CdZn4S3Te2 [Imm2] | HSE | enthalpy of formation: -0.75 eV atom⁻¹
Ga2AlPTe3 [Cm] | r²SCAN | enthalpy of formation: -0.45 eV atom⁻¹
Y2NiP [Amm2] | LAK (remark: doubtful: it includes the strain energy of another functional's geometry) | enthalpy of formation: -0.98 eV atom⁻¹
CsCdTlCl6 [P312] | GGA-PBEsol | enthalpy of formation: -1.21 eV atom⁻¹
In3Al2P2Sb3 [R3m] | rMS-RPBEl (remark: doubtful: it includes the strain energy of another functional's geometry) | enthalpy of formation: -0.15 eV atom⁻¹
Hf2TiCoV4Ge4 [Amm2] | r²SCAN | enthalpy of formation: -0.41 eV atom⁻¹
Rb2MgI2Cl2 [I4/mmm] | LDA (remark: doubtful: it includes the strain energy of another functional's geometry) | enthalpy of formation: -1.77 eV atom⁻¹
Mg3GeN [Pm-3m] | MS2 | enthalpy of formation: -0.48 eV atom⁻¹
W2MoNi [P4/mmm] | PET-OMat-S (machine-learned potential) | enthalpy of formation: 0.15 eV atom⁻¹
BaSr3Au4Sb4 [C2/m] | GGA-PBEsol | enthalpy of formation: -0.90 eV atom⁻¹
YHSeS [Pm] | vdW-DF3-opt1 | enthalpy of formation: -1.34 eV atom⁻¹
CdPbC4N4S4 [C2] | optB88-vdW (remark: doubtful: it includes the strain energy of another functional's geometry) | enthalpy of formation: 0.01 eV atom⁻¹